Relaxed structures from a DFT study of these cases, among others:
- a bilayer of HfSSe (Se-Hf-S from the bottom) on ZrS2 in AbC AcB stacking; sites lettered from the bottom, anions in capitals, strained to a common lattice
- a bilayer of HfSSe (Se-Hf-S from the bottom) on ZrS2 in AbC BaC stacking; sites lettered from the bottom, anions in capitals, strained to a common lattice
- a bilayer of HfSSe (Se-Hf-S from the bottom) on ZrS2 midway between AbC AcB and AbC BaC stacking; sites lettered from the bottom, anions in capitals, strained to a common lattice
- a bilayer of HfSSe (Se-Hf-S from the bottom) on ZrS2 in AbC CbA stacking; sites lettered from the bottom, anions in capitals, strained to a common lattice
- a bilayer of HfSSe (Se-Hf-S from the bottom) on ZrS2 sliding from AbC AcB to AbC BaC stacking; sites lettered from the bottom, anions in capitals, strained to a common lattice
- a bilayer of HfSSe (Se-Hf-S from the bottom) on ZrS2 with its upper layer shifted 1/6 of the cell's long diagonal from AbC CbA stacking; sites lettered from the bottom, anions in capitals, strained to a common lattice
- a bilayer of HfSSe (Se-Hf-S from the bottom) on ZrS2 with its upper layer shifted 5/12 of the cell's long diagonal from AbC CbA stacking; sites lettered from the bottom, anions in capitals, strained to a common lattice
- a bilayer of HfSSe (Se-Hf-S from the bottom) on ZrS2 with its upper layer shifted 7/12 of the cell's long diagonal from AbC CbA stacking; sites lettered from the bottom, anions in capitals, strained to a common lattice

They can include metastable forms, forms that only their symmetry keeps from distorting, and reference structures, such as a clean host or a free molecule. Many lattices were held, and may come from another functional.

A free-standing sheet (1 Hf, 3 S, 1 Se and 1 Zr atoms), relaxed in r2SCAN+rVV10:
6
Lattice="3.1885 -1.8409 0 3.1885 1.8409 0 0 0 24" pbc="T T F"
S 0 0 7.237
Zr 2.126 0 8.678
S 4.251 0 10.117
Se 4.251 0 13.765
Hf 2.126 0 15.373
S 0 0 16.763

A free-standing sheet (1 Hf, 3 S, 1 Se and 1 Zr atoms), relaxed in r2SCAN+rVV10 with the layers' lateral shift held:
6
Lattice="3.1885 -1.8409 0 3.1885 1.8409 0 0 0 24" pbc="T T F"
S 0.001 0 7.351
Zr 2.129 0 8.791
S 4.248 0 10.231
Se 5.318 0 13.651
Hf 3.186 0 15.26
S 1.062 0 16.649

A free-standing sheet (1 Hf, 3 S, 1 Se and 1 Zr atoms), relaxed in r2SCAN+rVV10:
6
Lattice="3.1885 -1.8409 0 3.1885 1.8409 0 0 0 24" pbc="T T F"
S 0 0 7.497
Zr 2.126 0 8.937
S 4.251 0 10.378
Se 0 0 13.504
Hf 4.251 0 15.114
S 2.126 0 16.503

A free-standing sheet (1 Hf, 3 S, 1 Se and 1 Zr atoms), relaxed in r2SCAN+rVV10 with the layers' lateral shift held:
6
Lattice="3.1885 -1.8409 0 3.1885 1.8409 0 0 0 24" pbc="T T F"
S 6.376 0 7.472
Zr 2.125 0 8.912
S 4.253 0 10.353
Se 0.53 0 13.529
Hf 4.784 0 15.138
S 2.658 0 16.528

A free-standing sheet (1 Hf, 3 S, 1 Se and 1 Zr atoms), relaxed in r2SCAN+rVV10 with the layers' lateral shift held:
6
Lattice="3.1885 -1.8409 0 3.1885 1.8409 0 0 0 24" pbc="T T F"
S 0 0 7.45
Zr 2.126 0 8.889
S 4.251 0 10.33
Se 1.063 0 13.552
Hf 5.314 0 15.161
S 3.189 0 16.55

A free-standing sheet (1 Hf, 3 S, 1 Se and 1 Zr atoms), relaxed in r2SCAN+rVV10 with the layers' lateral shift held:
6
Lattice="3.1885 -1.8409 0 3.1885 1.8409 0 0 0 24" pbc="T T F"
S 0 0 7.466
Zr 2.127 0 8.906
S 4.25 0 10.347
Se 1.595 0 13.535
Hf 5.845 0 15.144
S 3.719 0 16.534

A free-standing sheet (1 Hf, 3 S, 1 Se and 1 Zr atoms), relaxed in r2SCAN+rVV10:
6
Lattice="3.1885 -1.8409 0 3.1885 1.8409 0 0 0 24" pbc="T T F"
S 0 0 7.49
Zr 2.126 0 8.929
S 4.251 0 10.37
Se 2.126 0 13.512
Hf 0 0 15.121
S 4.251 0 16.51

A free-standing sheet (1 Hf, 3 S, 1 Se and 1 Zr atoms), relaxed in r2SCAN+rVV10 with the layers' lateral shift held:
6
Lattice="3.1885 -1.8409 0 3.1885 1.8409 0 0 0 24" pbc="T T F"
S 0 0 7.348
Zr 2.123 0 8.788
S 4.255 0 10.228
Se 3.185 0 13.654
Hf 1.066 0 15.262
S 5.315 0 16.652

A free-standing sheet (1 Hf, 3 S, 1 Se and 1 Zr atoms), relaxed in rev-vdW-DF2:
6
Lattice="3.1756 -1.8334 0 3.1756 1.8334 0 0 0 24" pbc="T T F"
S 0 0 7.258
Zr 2.117 0 8.711
S 4.234 0 10.164
Se 4.234 0 13.703
Hf 2.117 0 15.339
S 0 0 16.743

A free-standing sheet (1 Hf, 3 S, 1 Se and 1 Zr atoms), relaxed in rev-vdW-DF2 with the layers' lateral shift held:
6
Lattice="3.1756 -1.8334 0 3.1756 1.8334 0 0 0 24" pbc="T T F"
S 0 0 7.366
Zr 2.12 0 8.819
S 4.231 0 10.273
Se 5.297 0 13.594
Hf 3.172 0 15.23
S 1.058 0 16.635

A free-standing sheet (1 Hf, 3 S, 1 Se and 1 Zr atoms), relaxed in rev-vdW-DF2:
6
Lattice="3.1756 -1.8334 0 3.1756 1.8334 0 0 0 24" pbc="T T F"
S 0 0 7.503
Zr 2.117 0 8.956
S 4.234 0 10.412
Se 0 0 13.456
Hf 4.234 0 15.093
S 2.117 0 16.497

A free-standing sheet (1 Hf, 3 S, 1 Se and 1 Zr atoms), relaxed in rev-vdW-DF2 with the layers' lateral shift held:
6
Lattice="3.1756 -1.8334 0 3.1756 1.8334 0 0 0 24" pbc="T T F"
S 6.35 0 7.48
Zr 2.117 0 8.933
S 4.235 0 10.389
Se 0.527 0 13.479
Hf 4.765 0 15.117
S 2.647 0 16.52

A free-standing sheet (1 Hf, 3 S, 1 Se and 1 Zr atoms), relaxed in rev-vdW-DF2 with the layers' lateral shift held:
6
Lattice="3.1756 -1.8334 0 3.1756 1.8334 0 0 0 24" pbc="T T F"
S 0 0 7.459
Zr 2.118 0 8.911
S 4.234 0 10.367
Se 1.058 0 13.501
Hf 5.293 0 15.138
S 3.176 0 16.542

A free-standing sheet (1 Hf, 3 S, 1 Se and 1 Zr atoms), relaxed in rev-vdW-DF2 with the layers' lateral shift held:
6
Lattice="3.1756 -1.8334 0 3.1756 1.8334 0 0 0 24" pbc="T T F"
S 0 0 7.474
Zr 2.119 0 8.926
S 4.232 0 10.382
Se 1.589 0 13.486
Hf 5.821 0 15.123
S 3.705 0 16.527

A free-standing sheet (1 Hf, 3 S, 1 Se and 1 Zr atoms), relaxed in rev-vdW-DF2:
6
Lattice="3.1756 -1.8334 0 3.1756 1.8334 0 0 0 24" pbc="T T F"
S 0 0 7.495
Zr 2.117 0 8.947
S 4.234 0 10.403
Se 2.117 0 13.465
Hf 0 0 15.102
S 4.234 0 16.506

A free-standing sheet (1 Hf, 3 S, 1 Se and 1 Zr atoms), relaxed in rev-vdW-DF2 with the layers' lateral shift held:
6
Lattice="3.1756 -1.8334 0 3.1756 1.8334 0 0 0 24" pbc="T T F"
S 0 0 7.363
Zr 2.114 0 8.816
S 4.238 0 10.27
Se 3.172 0 13.598
Hf 1.062 0 15.234
S 5.293 0 16.638

A free-standing sheet (1 Hf, 3 S, 1 Se and 1 Zr atoms), relaxed in optB86b-vdW:
6
Lattice="3.1713 -1.8309 0 3.1713 1.8309 0 0 0 24" pbc="T T F"
S 0 0 7.252
Zr 2.114 0 8.708
S 4.228 0 10.163
Se 4.228 0 13.705
Hf 2.114 0 15.342
S 0 0 16.748

A free-standing sheet (1 Hf, 3 S, 1 Se and 1 Zr atoms), relaxed in optB86b-vdW with the layers' lateral shift held:
6
Lattice="3.1713 -1.8309 0 3.1713 1.8309 0 0 0 24" pbc="T T F"
S 0.001 0 7.359
Zr 2.117 0 8.815
S 4.225 0 10.271
Se 5.29 0 13.597
Hf 3.168 0 15.235
S 1.056 0 16.642

A free-standing sheet (1 Hf, 3 S, 1 Se and 1 Zr atoms), relaxed in optB86b-vdW:
6
Lattice="3.1713 -1.8309 0 3.1713 1.8309 0 0 0 24" pbc="T T F"
S 0 0 7.496
Zr 2.114 0 8.951
S 4.228 0 10.409
Se 0 0 13.459
Hf 4.228 0 15.098
S 2.114 0 16.504

A free-standing sheet (1 Hf, 3 S, 1 Se and 1 Zr atoms), relaxed in optB86b-vdW with the layers' lateral shift held:
6
Lattice="3.1713 -1.8309 0 3.1713 1.8309 0 0 0 24" pbc="T T F"
S 6.342 0 7.472
Zr 2.114 0 8.928
S 4.229 0 10.385
Se 0.527 0 13.483
Hf 4.758 0 15.122
S 2.643 0 16.528

A free-standing sheet (1 Hf, 3 S, 1 Se and 1 Zr atoms), relaxed in optB86b-vdW with the layers' lateral shift held:
6
Lattice="3.1713 -1.8309 0 3.1713 1.8309 0 0 0 24" pbc="T T F"
S 0 0 7.451
Zr 2.115 0 8.906
S 4.228 0 10.364
Se 1.057 0 13.504
Hf 5.286 0 15.143
S 3.171 0 16.549

A free-standing sheet (1 Hf, 3 S, 1 Se and 1 Zr atoms), relaxed in optB86b-vdW with the layers' lateral shift held:
6
Lattice="3.1713 -1.8309 0 3.1713 1.8309 0 0 0 24" pbc="T T F"
S 0 0 7.465
Zr 2.116 0 8.92
S 4.227 0 10.378
Se 1.587 0 13.49
Hf 5.813 0 15.128
S 3.699 0 16.535

A free-standing sheet (1 Hf, 3 S, 1 Se and 1 Zr atoms), relaxed in optB86b-vdW:
6
Lattice="3.1713 -1.8309 0 3.1713 1.8309 0 0 0 24" pbc="T T F"
S 0 0 7.487
Zr 2.114 0 8.941
S 4.228 0 10.399
Se 2.114 0 13.469
Hf 0 0 15.107
S 4.228 0 16.514

A free-standing sheet (1 Hf, 3 S, 1 Se and 1 Zr atoms), relaxed in optB86b-vdW with the layers' lateral shift held:
6
Lattice="3.1713 -1.8309 0 3.1713 1.8309 0 0 0 24" pbc="T T F"
S 0 0 7.355
Zr 2.111 0 8.81
S 4.232 0 10.267
Se 3.167 0 13.601
Hf 1.06 0 15.239
S 5.286 0 16.646

A free-standing sheet (1 Hf, 3 S, 1 Se and 1 Zr atoms), relaxed in LDA:
6
Lattice="3.1286 -1.8063 0 3.1286 1.8063 0 0 0 24" pbc="T T F"
S 0 0 7.347
Zr 2.086 0 8.789
S 4.172 0 10.233
Se 4.172 0 13.642
Hf 2.086 0 15.262
S 0 0 16.654

A free-standing sheet (1 Hf, 3 S, 1 Se and 1 Zr atoms), relaxed in LDA with the layers' lateral shift held:
6
Lattice="3.1286 -1.8063 0 3.1286 1.8063 0 0 0 24" pbc="T T F"
S 0 0 7.452
Zr 2.088 0 8.895
S 4.169 0 10.34
Se 5.217 0 13.535
Hf 3.126 0 15.156
S 1.043 0 16.548

A free-standing sheet (1 Hf, 3 S, 1 Se and 1 Zr atoms), relaxed in LDA:
6
Lattice="3.1286 -1.8063 0 3.1286 1.8063 0 0 0 24" pbc="T T F"
S 0 0 7.596
Zr 2.086 0 9.038
S 4.172 0 10.486
Se 0 0 13.389
Hf 4.172 0 15.013
S 2.086 0 16.403

A free-standing sheet (1 Hf, 3 S, 1 Se and 1 Zr atoms), relaxed in LDA with the layers' lateral shift held:
6
Lattice="3.1286 -1.8063 0 3.1286 1.8063 0 0 0 24" pbc="T T F"
S 6.257 0 7.573
Zr 2.086 0 9.015
S 4.172 0 10.462
Se 0.52 0 13.413
Hf 4.695 0 15.036
S 2.607 0 16.427

A free-standing sheet (1 Hf, 3 S, 1 Se and 1 Zr atoms), relaxed in LDA with the layers' lateral shift held:
6
Lattice="3.1286 -1.8063 0 3.1286 1.8063 0 0 0 24" pbc="T T F"
S -0.001 0 7.55
Zr 2.087 0 8.992
S 4.171 0 10.439
Se 1.042 0 13.436
Hf 5.215 0 15.058
S 3.129 0 16.45

A free-standing sheet (1 Hf, 3 S, 1 Se and 1 Zr atoms), relaxed in LDA with the layers' lateral shift held:
6
Lattice="3.1286 -1.8063 0 3.1286 1.8063 0 0 0 24" pbc="T T F"
S -0.001 0 7.565
Zr 2.088 0 9.006
S 4.17 0 10.454
Se 1.565 0 13.421
Hf 5.736 0 15.044
S 3.65 0 16.435

A free-standing sheet (1 Hf, 3 S, 1 Se and 1 Zr atoms), relaxed in LDA:
6
Lattice="3.1286 -1.8063 0 3.1286 1.8063 0 0 0 24" pbc="T T F"
S 0 0 7.587
Zr 2.086 0 9.027
S 4.172 0 10.475
Se 2.086 0 13.4
Hf 0 0 15.022
S 4.172 0 16.414

A free-standing sheet (1 Hf, 3 S, 1 Se and 1 Zr atoms), relaxed in LDA with the layers' lateral shift held:
6
Lattice="3.1286 -1.8063 0 3.1286 1.8063 0 0 0 24" pbc="T T F"
S 0.001 0 7.449
Zr 2.083 0 8.891
S 4.174 0 10.336
Se 3.127 0 13.539
Hf 1.045 0 15.16
S 5.214 0 16.551

A free-standing sheet (1 Hf, 3 S, 1 Se and 1 Zr atoms), relaxed in r2SCAN+rVV10 with the layers' lateral shift held:
6
Lattice="3.1885 -1.8409 0 3.1885 1.8409 0 0 0 24" pbc="T T F"
S 3.188 1.839 7.411
Zr 2.126 -0.002 8.851
S 4.251 0.003 10.291
Se 1.063 0.457 13.591
Hf 5.314 0.462 15.2
S 3.189 0.462 16.589
